DFT results

At the r²SCAN level, ZrTaNb4 (C2/m) shows a Zr 4d electron count per atom (filled states) of 3.1, a Zr 4d-band center vs. E_F (occupied states) of -1.53 eV, a Ta 5d electron count per atom (filled states) of 3.9, a Ta 5d-band center vs. E_F (occupied states) of -1.65 eV, a Nb 4d electron count per atom (filled states) of 4.3 and a Nb 4d-band center vs. E_F (occupied states) of -1.61 eV. At the r²SCAN level, CoIr (P-6m2) shows a Co 3d electron count per atom (filled states) of 7.6, a Co 3d-band center vs. E_F (occupied states) of -2.74 eV, an Ir 5d electron count per atom (filled states) of 8.0 and an Ir 5d-band center vs. E_F (occupied states) of -3.61 eV. According to r²SCAN, YPd4Au7 (P-1) has an Y 4d electron count per atom (filled states) of 2.1, an Y 4d-band center vs. E_F (occupied states) of -3.71 eV, a Pd 4d electron count per atom (filled states) of 9.4, a Pd 4d-band center vs. E_F (occupied states) of -2.33 eV, an Au 5d electron count per atom (filled states) of 9.7 and an Au 5d-band center vs. E_F (occupied states) of -4.42 eV. According to r²SCAN, La5In2Sb (I4/mcm) has an In 5p electron count per atom (filled states) of 2.1, an In 5p-band center vs. E_F (occupied states) of -1.29 eV, a Sb 5s electron count per atom (filled states) of 1.5, a Sb 5s-band center vs. E_F (occupied states) of -9.43 eV, a Sb 5p electron count per atom (filled states) of 3.7 and a Sb 5p-band center vs. E_F (occupied states) of -2.77 eV. At the r²SCAN level, BaCu2P2 (I4/mmm) shows a Ba 5p electron count per atom (filled states) of 6.0, a Ba 5p-band center vs. E_F (occupied states) of -13.54 eV, a Cu 3d electron count per atom (filled states) of 9.8, a Cu 3d-band center vs. E_F (occupied states) of -3.42 eV, a P 3p electron count per atom (filled states) of 4.2 and a P 3p-band center vs. E_F (occupied states) of -4.00 eV. According to r2SCAN+U, PbCuOsO5 (C2/c) has a Pb 6s electron count per atom (filled states) of 1.8, a Pb 6s-band center vs. E_F (occupied states) of -6.69 eV, a Pb 6p electron count per atom (filled states) of 0.8, a Pb 6p-band center vs. E_F (occupied states) of -4.33 eV, a Cu 3d electron count per atom (filled states) of 9.5 and a Cu 3d-band center vs. E_F (occupied states) of -2.37 eV. According to r²SCAN, TiNbSnN (P-6m2) has a Sn 5p electron count per atom (filled states) of 2.8, a Sn 5p-band center vs. E_F (occupied states) of -3.79 eV, a N 2p electron count per atom (filled states) of 4.0 and a N 2p-band center vs. E_F (occupied states) of -6.04 eV. At the r2SCAN+rVV10 level, C2H16N4O18P2U2 (P-1) shows an O 2p electron count per atom (filled states) of 4.6 and an O 2p-band center vs. VBM (occupied states) of -2.41 eV. At the r2SCAN+U level, YMn3(BO3)4 (R3) shows an Y 4d electron count per atom (filled states) of 1.1, an Y 4d-band center vs. VBM (occupied states) of -3.98 eV, a Mn 3d electron count per atom (filled states) of 4.9, a Mn 3d-band center vs. VBM (occupied states) of -3.76 eV, a B 2p electron count per atom (filled states) of 1.0 and a B 2p-band center vs. VBM (occupied states) of -5.51 eV. According to r²SCAN, Y2Ni9Ga (Cmmm) has an Y 4d electron count per atom (filled states) of 2.2, an Y 4d-band center vs. E_F (occupied states) of -2.77 eV, a Ni 3d electron count per atom (filled states) of 8.9, a Ni 3d-band center vs. E_F (occupied states) of -1.89 eV, a Ga 4s electron count per atom (filled states) of 1.3 and a Ga 4s-band center vs. E_F (occupied states) of -7.51 eV. At the r²SCAN level, ordered RhSb0.5As0.5 (P21/m) shows a Rh 4d electron count per atom (filled states) of 8.4, a Rh 4d-band center vs. E_F (occupied states) of -3.13 eV, a Sb 5s electron count per atom (filled states) of 1.6, a Sb 5s-band center vs. E_F (occupied states) of -10.56 eV, a Sb 5p electron count per atom (filled states) of 3.1 and a Sb 5p-band center vs. E_F (occupied states) of -4.57 eV. According to r2SCAN+rVV10, C9H10AgNO2 (P21) has an Ag 4d electron count per atom (filled states) of 9.8, an Ag 4d-band center vs. VBM (occupied states) of -2.22 eV, a C 2p electron count per atom (filled states) of 2.8, a C 2p-band center vs. VBM (occupied states) of -4.98 eV, an O 2p electron count per atom (filled states) of 4.7 and an O 2p-band center vs. VBM (occupied states) of -3.57 eV. At the r²SCAN level, RbK2AgF6 (P21/c) shows a F 2p electron count per atom (filled states) of 5.7 and a F 2p-band center vs. VBM (occupied states) of -2.15 eV. At the r²SCAN level, BaAcTcN4 (P21/m) shows a Ba 5p electron count per atom (filled states) of 5.9, a Ba 5p-band center vs. VBM (occupied states) of -11.74 eV, an Ac 6d electron count per atom (filled states) of 1.4, an Ac 6d-band center vs. VBM (occupied states) of -2.15 eV, an Ac 5f electron count per atom (filled states) of 0.4 and an Ac 5f-band center vs. VBM (occupied states) of -1.61 eV. According to r²SCAN, RbIrCdIn2 (P4/mmm) has an In 5s electron count per atom (filled states) of 1.4, an In 5s-band center vs. E_F (occupied states) of -5.75 eV, an In 5p electron count per atom (filled states) of 2.1 and an In 5p-band center vs. E_F (occupied states) of -2.80 eV. According to r²SCAN, ZrTi2NiPd3As4 (Pm) has a Pd 4d electron count per atom (filled states) of 9.1, a Pd 4d-band center vs. E_F (occupied states) of -3.93 eV, an As 4s electron count per atom (filled states) of 1.6, an As 4s-band center vs. E_F (occupied states) of -12.07 eV, an As 4p electron count per atom (filled states) of 3.8 and an As 4p-band center vs. E_F (occupied states) of -4.20 eV. According to r²SCAN, Sr2CaPt2 (Immm) has a Pt 5d electron count per atom (filled states) of 9.5 and a Pt 5d-band center vs. E_F (occupied states) of -2.85 eV. According to r²SCAN, VMn3Ga2C2 (P3m1) has a Ga 4p electron count per atom (filled states) of 2.3, a Ga 4p-band center vs. E_F (occupied states) of -3.82 eV, a C 2p electron count per atom (filled states) of 3.4 and a C 2p-band center vs. E_F (occupied states) of -5.18 eV. At the r2SCAN+rVV10 level, CaBi2Se4 (R-3m) shows a Bi 6s electron count per atom (filled states) of 2.0, a Bi 6s-band center vs. VBM (occupied states) of -10.39 eV, a Bi 6p electron count per atom (filled states) of 2.3, a Se 4p electron count per atom (filled states) of 4.8 and a Se 4p-band center vs. VBM (occupied states) of -2.30 eV. At the r²SCAN level, ordered SrAu2Sn0.5Si1.5 (P-4m2) shows a Si 3p electron count per atom (filled states) of 3.3 and a Si 3p-band center vs. E_F (occupied states) of -3.31 eV. According to r²SCAN, Sc5Mg2 (I4/mmm) has a Sc 3d electron count per atom (filled states) of 1.9 and a Sc 3d-band center vs. E_F (occupied states) of -0.92 eV. At the r²SCAN level, Mg2InN (P63/mmc) shows an In 5s electron count per atom (filled states) of 1.4, an In 5s-band center vs. E_F (occupied states) of -4.99 eV, an In 5p electron count per atom (filled states) of 2.3, an In 5p-band center vs. E_F (occupied states) of -2.89 eV, a N 2p electron count per atom (filled states) of 5.1 and a N 2p-band center vs. E_F (occupied states) of -2.87 eV. According to r²SCAN, MnNiRhGa (F-43m) has a Mn 3d electron count per atom (filled states) of 5.6, a Mn 3d-band center vs. E_F (occupied states) of -2.96 eV, a Ni 3d electron count per atom (filled states) of 8.8, a Ni 3d-band center vs. E_F (occupied states) of -2.53 eV, a Rh 4d electron count per atom (filled states) of 8.5 and a Rh 4d-band center vs. E_F (occupied states) of -3.13 eV. At the r²SCAN level, Pd14CuSn (Amm2) shows a Pd 4d electron count per atom (filled states) of 9.3, a Pd 4d-band center vs. E_F (occupied states) of -2.52 eV, a Cu 3d electron count per atom (filled states) of 9.8, a Cu 3d-band center vs. E_F (occupied states) of -2.20 eV, a Sn 5s electron count per atom (filled states) of 1.3 and a Sn 5s-band center vs. E_F (occupied states) of -8.30 eV.